Simulation summary

With PBEsol+SOC, we obtain for Hf2FeN (P6_3/mmc) (at the lattice parameters of Hf2GaN) a D(E) averaged from about 0.2 eV below to about 0.2 eV above EF of 0.607 states/eV per atom, a largest local magnetic moment (spin contribution) of 1.640 μ_B and a max. abs. orbital moment on a single atom of 0.065 μ_B.
With r2SCAN+SOC, we obtain for Ba2Pt3CuSn4 (P-4m2) (+3% uniaxial strain along [001]) a D(E) averaged from about 0.2 eV below to about 0.2 eV above EF of 0.486 states/eV per atom.
Calculations on Cu2CrSe4 (I-42m) ([001] axis strained uniaxially by +2%) with DFT-HSE06 yield a computed energy gap of 0.87 eV.
With SevenNet-l3i5+D3(BJ) (machine-learned potential), we obtain for InAl5PAs5 (Pmm2) a θD from the mean sound velocity of 324.2 K.
With DFT-PBEsol, we obtain for Zr8V (I4/mmm) (+3% biaxial strain in the (001) plane, other dimensions held) (remark: doubtful) an E_strain of 22.04 meV per atom.
With r2SCAN+D3(BJ), we obtain for PdGeTe4 (P2/m) a D(E) averaged from about 0.2 eV below to about 0.2 eV above EF of 0.487 states/eV per atom.
Calculations on Pb3CdSeTe3 (Cm) ((001) in-plane biaxial strain of +3%) with DFT-r2SCAN (remark: doubtful) yield an electron effective mass m* of 0.20 mₑ.
With DFT-r2SCAN, we obtain for MgCd3Ti4Bi4 (Amm2) a cell volume per atom of 22.9 A^3/atom.
With AM05, we obtain for Zr2V4TaMoGe4 (I4mm) (at the lattice parameters of Zr2Ti4TaMoGe4) a D(E) averaged from about 0.4 eV below to about 0.4 eV above EF of 0.614 states/eV per atom.
With DFT-r2SCAN, we obtain for CS2 (Cmce) ((010) in-plane biaxial strain of +4.5%) a computed direct band gap of 3.726 eV.
With DFT-PBEsol, we obtain for Ge2SnTiO6 (Fm-3m) a lowest optical-branch frequency at the BZ center (negative for an imaginary mode) of -262.9 cm-1.
Calculations on Na2YSbO4 (P2/m) with OFR2 yield an enthalpy of formation of -2.09 eV atom⁻¹.
Calculations on LaPtSn2Si (I4mm) with DFT-r2SCAN yield a D(E) averaged from about 0.2 eV below to about 0.2 eV above EF of 0.263 states/eV per atom, a G_Hill of 33.69 GPa, a VRH Young's modulus of 90.13 GPa, a single-crystal elastic constant C11 of 121.0 GPa, a single-crystal elastic constant C12 of 77.45 GPa and a single-crystal elastic constant C13 of 73.63 GPa.
With PET-MAD-S 1.6 (machine-learned potential), we obtain for In2Ga3As2Sb3 (R3m) a cell volume per atom of 28.8 A^3/atom.
With DFT-PBEsol, we obtain for Ca3LuNP2 (Immm) an enthalpy of formation of -1.29 eV atom⁻¹.
With SevenNet-l3i5 (machine-learned potential), we obtain for Mn2IrRh2PtAl2 (P-4m2) (ordering with P-4m2 symmetry, 33% of pairs unlike) a total energy with respect to the P-4m2 configuration with 100% unlike-atom pairs of 31.60 meV per atom.